DFT results

PBEsol predicts that the iron cobalt boride FeCo3B4 (No. 36) has a mean distance from Co to its 7 nearest neighbours of 2.095 Å.

N12 predicts that the (0 1 0) facet of barium bismuth oxide Ba5Bi2O2 (No. 12) (8.3 Å thick film) has a work function of 2.1 eV.

r²SCAN+rVV10 predicts that the point defect La_Hf (site 1 of 2) in hafnium tin sulfide HfSnS4 (No. 156) (1/6 substitution) has a substitution energy of 0.8 eV.

r2SCAN predicts that La8Pt2Se2Te3S (No. 12) has a formation energy of -1.8 eV per atom.

HSE03 gives the (10-10) surface of Y3NiGa3Sn2 (P-62m) (6.2 Å film) a calculated band gap of 0.0 eV.

PBEsol predicts that TaNb2W2Mo intermetallic (No. 65) (remark: without LO-TO splitting) has a highest zone-center phonon frequency of 242 cm⁻¹.

HSE06 predicts that a neutral Zr interstitial in Zr2S3 (P-31c) (40-atom cell) has a density of states within about 0.4 eV of the Fermi level of 0.417 states/eV per atom.

GAM gives the (1 0 0) facet of zirconium iridium phosphide ZrIrP (No. 62) (13.0 Å thick film) (remark: doubtful: it includes the strain energy of another functional's geometry) a surface energy of 2.5 J/m².

r2SCAN gives the point defect Mg_Bi in tetragonal zircon BiVO4 (No. 141) (1/6 substitution) a substitution energy of -0.6 eV.

PBEsol predicts that the (0 1 0) facet of Ag2HgSiSeTe3 (No. 8) (8.8 Å thick film) has an ionization potential of 5.3 eV.

HSE12s gives the (10-10) surface of Ti6In2N (P-3m1) (10.2 Å film) a work function of 4.2 eV.

r2SCAN gives the (0 0 1) facet of LiInSi2O6 pyroxene (5.1 Å thick film) a surface energy of 1.4 J/m².

MS-PBEl predicts that the (11-20) facet of zirconium oxide Zr2O (No. 164) (4.9 Å thick film) (remark: doubtful: it includes the strain energy of another functional's geometry) has a surface energy of 1.7 J/m².

r2SCAN gives Ca14Mg4SN11 (No. 1) a largest spin moment on one atom of 0.050 μB.

revTPSS gives TaMo3CN3 (P3m1) a density of states within about 0.4 eV of the Fermi level of 0.334 states/eV per atom.

LDA predicts that the point defect Pb_In in yttrium scandium indium nitride YSc3In2N6 (No. 164) (1/8 substitution) (remark: doubtful: it includes the strain energy of another functional's geometry) has a substitution energy of 2.2 eV.

PBEsol gives Ta2Pd4AgHg2 (C2/m) a density of states within about 0.4 eV of the Fermi level of 0.593 states/eV per atom and an energy of mixing from Ta2Pd4Hg3 and Ta2Pd4Ag3 in the C2/m structure of 1.218 meV/atom.

LDA predicts that the sodium mercury lead antimonide NaHgPbSb (No. 216) has a bulk modulus of 44 GPa.

r2SCAN predicts that In5AlP4As2 (No. 6) has a lattice constant a of 5.896 Å, a lattice constant b of 4.174 Å and a lattice constant c of 12.51 Å.

r2SCAN predicts that the (1 0 0) facet of paramontroseite VO2 (4.6 Å thick film) has a mean distance to the nearest neighbour of 1.783 Å, a distance between the film's outermost nuclei of 4.093 Å and a shortest distance between two atoms of 1.777 Å.

r²SCAN+D3(BJ) gives the vanadium tin sulfide V2Sn3S10 (No. 12) a lattice constant a of 21.44 Å, a lattice constant b of 3.519 Å, a lattice constant c of 8.591 Å, a density of 4.122 g/cm³, a mean distance to the nearest neighbour of 2.444 Å and a β of the conventional cell of 104.6 °.

PBEsol predicts that Mg2Cd2SeTe3 (No. 38) (remark: doubtful) has a static dielectric constant of 10.

HSE06 predicts that the (1 1 0) facet of Zr8Sn intermetallic (No. 139) (13.6 Å thick film) (remark: doubtful: it includes the strain energy of another functional's geometry) has a surface energy of 1.8 J/m².

AM05 gives the point defect Hg_In in indium gold zirconium telluride InAuZrTe3 (No. 2) (1/6 substitution) (remark: doubtful: it includes the strain energy of another functional's geometry) a substitution energy of 0.4 eV.

LDA predicts that TiP2O6F2 (No. 164) (remark: doubtful: it includes the strain energy of another functional's geometry) has a formation energy of -2.8 eV per atom.

HSE06 gives the point defect In_Si (next to 4 C) in Sn2Si3C2Ge3 (No. 119) (1/15 substitution) a substitution energy of -0.9 eV.

r²SCAN+rVV10 predicts that the iridium manganese oxide IrMnO4 (No. 109) has a largest spin moment on one atom of 2.545 μB.

HSE06+BSE gives perovskite CsCaH3 (No. 221) a refractive index at 589 nm with excitons of 2.072.

SevenNet-0 (machine-learned potential) gives Ta2TiNb12 intermetallic (No. 87) an elastic constant C44 of 2.59 GPa, a highest zone-centre vibration of the computed cell of 151.5 cm⁻¹, an energy of mixing from TiNb4 and TaNb4 in the I4/m structure of 2.392 meV/atom, a Poisson's ratio (Hill average) of 0.478, a longitudinal speed of sound in a polycrystal of 4.425 km/s and a transverse speed of sound in a polycrystal of 0.900 km/s.

TM predicts that K2Sc2Bi2Se (I4/mmm) has a density of states within about 0.4 eV of the Fermi level of 0.298 states/eV per atom.

r2SCAN predicts that the (0 1 0) facet of iron silver sulfide Fe2AgS3 (No. 14) (9.2 Å thick film) has a net magnetic moment of 1.0 μB per atom.

r2SCAN predicts that NbMnPd14 intermetallic (No. 123) has a lattice constant a of 5.551 Å and a lattice constant c of 7.796 Å.